Zr$_2$HfSiO$_8$ (P2/m, #10) by DFT (PBEsol) → hole mass (harmonic mean over directions) 2.017 m_e
Zn2GeSiN4 (P21), -0.5% biaxial strain in the (001) plane by DFT (PBE) → volume 11.1 Å³ per atom
MnNa$_2$F$_4$ (I4/mmm, #139) by DFT (PBEsol) → mean electron mass 0.56 electron masses
AlGa$_3$Sc$_3$N$_7$ (Cm, #8) by DFT (PBEsol) → mean electron mass 0.42 electron masses
ordered MoS$_{0.5}$Se$_{1.5}$ (P$\bar{6}$m2, #187), (0001) in-plane biaxial strain of +1.5% by MS2 → calculated band gap 0.43 eV
AlSc$_2$YN$_4$ (C2/m, #12) by DFT (PBE) → volume 11.7 Å³ per atom
CsCl-type SiRu (Pm-3m) by AM05+SOC → volume 12.3 Å³ per atom
MgZn5P4 (P-42m), on the lattice of MgZn5As4 by DFT (PBE) → mean distance to the nearest neighbour 2.573 Å, mean distance from the P site to its 6 nearest neighbours 2.595 Å